First-principles data

crystal  symmetry  method  remark  result
MgBeZn2Te4  Pm  r2SCAN  -  shear modulus (Hill average) 23.91 GPa; Young's modulus (Hill average) 61.56 GPa; highest zone-centre vibration of the computed cell 434.8 cm⁻¹; energy of mixing from BeZnTe2 and MgZnTe2 in the Pmn21 structure 17.64 meV/atom; Poisson's ratio (Hill average) 0.287; longitudinal speed of sound in a polycrystal 4.009 km/s
Sc6TaO12  R-3  SevenNet-l3i5 (machine-learned potential)  -  shear modulus (Hill average) 53.95 GPa; Young's modulus (Hill average) 143.9 GPa; elastic constant C11 205.0 GPa; elastic constant C12 114.4 GPa; elastic constant C13 103.1 GPa; elastic constant C33 252.2 GPa
Ti4Pd3Pt  Fmm2  EAM (force field)  -  shear modulus (Hill average) 34.88 GPa; Young's modulus (Hill average) 96.85 GPa; highest zone-centre vibration of the computed cell 277.5 cm⁻¹; energy of mixing from TiPt and TiPd in the Pmma structure 11.74 meV/atom; Poisson's ratio (Hill average) 0.388; longitudinal speed of sound in a polycrystal 4.639 km/s
ZnMg2S2Te  #36  PET-MAD-S 1.6+D3(BJ) (machine-learned potential)  -  shear modulus (Hill average) 20.57 GPa; Young's modulus (Hill average) 54.99 GPa; Poisson's ratio (Hill average) 0.337; longitudinal speed of sound in a polycrystal 4.895 km/s; transverse speed of sound in a polycrystal 2.428 km/s; elastic Debye temperature 280.3 K
MoScCa2O6  #12  MACE-MPA-0 (machine-learned potential)  -  shear modulus (Hill average) 70.29 GPa; Young's modulus (Hill average) 182.1 GPa; Poisson's ratio (Hill average) 0.295
GaZn2Rh  #11  PET-OMAD-S (machine-learned potential)  -  shear modulus (Hill average) 45.62 GPa; Young's modulus (Hill average) 122.9 GPa; Poisson's ratio (Hill average) 0.346; longitudinal speed of sound in a polycrystal 4.605 km/s; transverse speed of sound in a polycrystal 2.232 km/s; elastic Debye temperature 311.7 K
ordered Hg0.25Cd0.75S  #38  Stillinger-Weber (force field)  -  shear modulus (Hill average) 36.85 GPa; Young's modulus (Hill average) 92.48 GPa; Poisson's ratio (Hill average) 0.255; longitudinal speed of sound in a polycrystal 4.492 km/s; transverse speed of sound in a polycrystal 2.577 km/s; elastic Debye temperature 291.8 K
CaPd4P2  P42/mnm  MACE-MPA-0 (machine-learned potential)  -  shear modulus (Hill average) 34.06 GPa; Young's modulus (Hill average) 93.16 GPa; elastic constant C11 160.6 GPa; elastic constant C12 99.54 GPa; elastic constant C13 98.34 GPa; elastic constant C33 143.9 GPa
Mg4SiGe  P4/mmm  r2SCAN  -  shear modulus (Hill average) 50.86 GPa; Young's modulus (Hill average) 118.0 GPa; energy of mixing from Mg2Ge and Mg2Si in the Fm-3m structure -0.059 meV/atom; Poisson's ratio (Hill average) 0.160; longitudinal speed of sound in a polycrystal 6.983 km/s; transverse speed of sound in a polycrystal 4.441 km/s
cubic antiperovskite SnBa3O  -  MACE-MPA-0 (machine-learned potential)  -  shear modulus (Hill average) 24.14 GPa; Young's modulus (Hill average) 60.40 GPa; elastic constant C11 73.85 GPa; elastic constant C12 23.67 GPa; elastic constant C44 23.53 GPa; Poisson's ratio (Hill average) 0.251
Gd3CuO6  P-1  r2SCAN  -  shear modulus (Hill average) 58.97 GPa; Young's modulus (Hill average) 154.8 GPa; largest spin moment on one atom 6.913 μB; Poisson's ratio (Hill average) 0.313; longitudinal speed of sound in a polycrystal 5.255 km/s; transverse speed of sound in a polycrystal 2.741 km/s
ordered ZnS0.2Se0.4Te0.4  #8  PET-OMat-S (machine-learned potential)  -  shear modulus (Hill average) 25.41 GPa; Young's modulus (Hill average) 65.39 GPa; Poisson's ratio (Hill average) 0.287; longitudinal speed of sound in a polycrystal 4.080 km/s; transverse speed of sound in a polycrystal 2.232 km/s; elastic Debye temperature 252.9 K
Bi2ZnCaBa  #36  PET-OMat-S (machine-learned potential)  -  shear modulus (Hill average) 18.66 GPa; Young's modulus (Hill average) 46.56 GPa; Poisson's ratio (Hill average) 0.247; longitudinal speed of sound in a polycrystal 2.937 km/s; transverse speed of sound in a polycrystal 1.702 km/s; elastic Debye temperature 173.5 K
AgLiCdSiSe3S  P1  PET-OMAD-S+D3(BJ) (machine-learned potential)  -  shear modulus (Hill average) 15.10 GPa; Young's modulus (Hill average) 41.26 GPa; highest zone-centre vibration of the computed cell 490.3 cm⁻¹; energy of mixing from AgLiCdSiS4 and AgLiCdSiSe4 in the I-4 structure 0.789 meV/atom; Poisson's ratio (Hill average) 0.366; longitudinal speed of sound in a polycrystal 3.827 km/s
CuTa5  #12  SevenNet-l3i5 (machine-learned potential)  doubtful: it relaxed to a cell whose proportions differ from the given one's by over 8%  shear modulus (Hill average) 41.64 GPa; Young's modulus (Hill average) 116.5 GPa; Poisson's ratio (Hill average) 0.400; longitudinal speed of sound in a polycrystal 4.006 km/s; transverse speed of sound in a polycrystal 1.639 km/s; elastic Debye temperature 213.6 K
ordered In2Al0.5Ga1.5NAs3  #8  PET-OMat-S (machine-learned potential)  -  shear modulus (Hill average) 35.01 GPa; Young's modulus (Hill average) 88.98 GPa; highest zone-centre vibration of the computed cell 585.1 cm⁻¹; energy of mixing from In2Al2NAs3 and In2Ga2NAs3 in the Pmm2 structure 0.497 meV/atom; Poisson's ratio (Hill average) 0.271; longitudinal speed of sound in a polycrystal 4.554 km/s
CdZnSn2As4  I-4  PET-MAD-S 1.6 (machine-learned potential)  -  shear modulus (Hill average) 26.99 GPa; Young's modulus (Hill average) 69.70 GPa; elastic constant C11 78.07 GPa; elastic constant C12 43.49 GPa; elastic constant C13 44.68 GPa; elastic constant C33 79.46 GPa
AgAu4  #87  PET-MAD-S 1.6 (machine-learned potential)  -  shear modulus (Hill average) 23.94 GPa; Young's modulus (Hill average) 67.18 GPa; elastic constant C11 143.9 GPa; elastic constant C12 100.4 GPa; elastic constant C13 103.7 GPa; elastic constant C33 136.8 GPa
V2In2O7  #12  PET-OMat-S (machine-learned potential)  -  shear modulus (Hill average) 36.84 GPa; Young's modulus (Hill average) 100.2 GPa; Poisson's ratio (Hill average) 0.360; longitudinal speed of sound in a polycrystal 5.934 km/s; transverse speed of sound in a polycrystal 2.775 km/s; elastic Debye temperature 386.0 K
Ni2CaP4  #70  SevenNet-l3i5 (machine-learned potential)  -  shear modulus (Hill average) 28.53 GPa; Young's modulus (Hill average) 78.25 GPa; Poisson's ratio (Hill average) 0.371; longitudinal speed of sound in a polycrystal 5.849 km/s; transverse speed of sound in a polycrystal 2.645 km/s; elastic Debye temperature 349.7 K
Ag2CuSc3Se6  #162  PBEsol  -  shear modulus (Hill average) 26.54 GPa; Young's modulus (Hill average) 71.60 GPa; highest zone-centre vibration of the computed cell 266.2 cm⁻¹; Poisson's ratio (Hill average) 0.349; longitudinal speed of sound in a polycrystal 4.324 km/s; transverse speed of sound in a polycrystal 2.082 km/s
ordered CuCd1.5Hg0.5GaSe4  #5  PET-OMat-S (machine-learned potential)  -  shear modulus (Hill average) 19.95 GPa; Young's modulus (Hill average) 52.88 GPa; highest zone-centre vibration of the computed cell 219.8 cm⁻¹; energy of mixing from CuHg2GaSe4 and CuCd2GaSe4 in the I-42m structure 0.577 meV/atom; Poisson's ratio (Hill average) 0.325; longitudinal speed of sound in a polycrystal 3.678 km/s
SnFeAg2Se2S2  #7  PET-OMat-S (machine-learned potential)  not the ground state  shear modulus (Hill average) 14.12 GPa; Young's modulus (Hill average) 38.66 GPa; highest zone-centre vibration of the computed cell 301.2 cm⁻¹; energy of mixing from Ag2FeSnSe4 and Ag2FeSnS4 in the Pmn21 structure 1.053 meV/atom; Poisson's ratio (Hill average) 0.369; longitudinal speed of sound in a polycrystal 3.650 km/s
IrSc3O  #167  SevenNet-0 (machine-learned potential)  -  shear modulus (Hill average) 59.39 GPa; Young's modulus (Hill average) 149.8 GPa; elastic constant C11 158.8 GPa; elastic constant C12 50.16 GPa; elastic constant C13 83.32 GPa; elastic constant C33 220.2 GPa
In5As3Sb2  C2/m  MACE-MPA-0 (machine-learned potential)  -  shear modulus (Hill average) 21.05 GPa; Young's modulus (Hill average) 55.75 GPa; Poisson's ratio (Hill average) 0.325; longitudinal speed of sound in a polycrystal 3.455 km/s; transverse speed of sound in a polycrystal 1.761 km/s; elastic Debye temperature 199.6 K
In3MgCa3Sr  #160  PET-OMat-S (machine-learned potential)  -  shear modulus (Hill average) 15.67 GPa; Young's modulus (Hill average) 40.16 GPa; highest zone-centre vibration of the computed cell 184.4 cm⁻¹; energy of mixing from Sr4MgIn3 and Ca4MgIn3 in the R-3m structure 6.277 meV/atom; Poisson's ratio (Hill average) 0.281; longitudinal speed of sound in a polycrystal 3.618 km/s
Sc2ZrAl6  P6/mmm  PET-MAD-S 1.6 (machine-learned potential)  -  shear modulus (Hill average) 65.21 GPa; Young's modulus (Hill average) 156.9 GPa; elastic constant C11 182.9 GPa; elastic constant C12 56.50 GPa; elastic constant C13 48.89 GPa; elastic constant C33 129.8 GPa
Mn2CsFrBr6  #187  r2SCAN  not the ground state  shear modulus (Hill average) 6.65 GPa; Young's modulus (Hill average) 17.34 GPa; highest zone-centre vibration of the computed cell 221.9 cm⁻¹; largest spin moment on one atom 4.601 μB; orbital moment of the most magnetic element 0.013 μB; energy of mixing from FrMnBr3 and CsMnBr3 in the P63/mmc structure 0.308 meV/atom
ordered AgInTe0.25Se1.75  #1  MACE-MPA-0 (machine-learned potential)  -  shear modulus (Hill average) 10.49 GPa; Young's modulus (Hill average) 28.68 GPa; highest zone-centre vibration of the computed cell 205.2 cm⁻¹; energy of mixing from AgInTe2 and AgInSe2 in the P21 structure -0.875 meV/atom; Poisson's ratio (Hill average) 0.367; longitudinal speed of sound in a polycrystal 3.032 km/s
AlGa2AsTe3  #8  PET-OMat-S (machine-learned potential)  -  shear modulus (Hill average) 21.16 GPa; Young's modulus (Hill average) 52.34 GPa; Poisson's ratio (Hill average) 0.237; longitudinal speed of sound in a polycrystal 3.514 km/s; transverse speed of sound in a polycrystal 2.064 km/s; elastic Debye temperature 219.7 K
ordered Hf0.25Zr0.75NiGe  #6  PET-OMat-S (machine-learned potential)  -  shear modulus (Hill average) 62.94 GPa; Young's modulus (Hill average) 165.6 GPa; highest zone-centre vibration of the computed cell 279.0 cm⁻¹; energy of mixing from HfNiGe and ZrNiGe in the Pnma structure -0.074 meV/atom; Poisson's ratio (Hill average) 0.315; longitudinal speed of sound in a polycrystal 5.193 km/s
ordered InP0.2As0.2Sb0.6  #44  PBEsol  -  shear modulus (Hill average) 22.75 GPa; Young's modulus (Hill average) 59.05 GPa; Poisson's ratio (Hill average) 0.298; Vickers hardness (empirical estimate) 3.436 GPa; longitudinal speed of sound in a polycrystal 3.776 km/s; transverse speed of sound in a polycrystal 2.027 km/s